Computed values

We ran r²SCAN+U on hexagonal strontium cobaltite and found that its calculated band gap is 1.3 eV.
We ran r2SCAN on Ca2Co2Rh2IrB4 [Fmmm] and found that its colour CIELAB (L*) is 73, its colour CIELAB (a*) is -2, its colour CIELAB (b*) is 3 and its colour CIELAB (C*) is 4.
When In2BP3O12 [P63/m] is calculated with HSE06, the calculated least direct gap is 6.06 eV and the calculated band gap with spin-orbit coupling is 6.06 eV.
We ran r2SCAN on LaMg2Pd4Zn [R-3m] and found that its nearest neighbours (Pd–Zn) is 2.57 Å, its nearest neighbours (Mg–Pd) is 2.65 Å and its nearest neighbours (La–Pd) is 3.13 Å.
When Na5ReO6 [C2/m] is calculated with r2SCAN, the electrons per atom (filled shells, Re 5d) is 3.8, the band centre from the valence band top (filled shells, Re 5d) is -4.42 eV, the electrons per atom (filled shells, O 2p) is 5.0 and the band centre from the valence band top (filled shells, O 2p) is -1.65 eV.
When Hf2TiPtN [P4/mmm] is calculated with r2SCAN, the largest spin moment within a sphere is 0.19 μB.
When Sr(OH)2 (strontium hydroxide) [Pnma] is calculated with r2SCAN, the mean Bader basin volume (Sr) is 17.1 Å³, the mean Bader basin volume (O) is 17.9 Å³ and the mean Bader basin volume (H) is 2.6 Å³.
When Sr2PdCuAl4 [Amm2] is calculated with r2SCAN, the quadrupole coupling size (Cu) is 10.2 MHz and the highest NQR line (Cu) is 5.82 MHz.
When NiPO4 (nickel(III) phosphate) [P21/c] is calculated with HSE06, the sizes of the largest moments within atomic spheres (Ni) is 2.08 μB and the sizes of the largest moments within atomic spheres (O) is 0.15 μB.
When K2FeGeTe4 [I-42m] is calculated with r²SCAN+rVV10, the volume is 32 Å³ per atom.
We ran r2SCAN on Ca2LaY [P4mm] and found that its energy of formation is 0.0 eV per atom.
When Hf2Rh6B [Fm-3m] is calculated with r2SCAN (remark: metallic, and in good metals electrons carry most of the heat), the bulk over shear modulus is 2.10, the longitudinal sound speed is 5.59 km/s, the transverse sound speed is 3.02 km/s, the mean sound speed is 3.37 km/s, the Debye temperature is 415 K and the minimum lattice thermal conductivity is 1.1 W/(m K).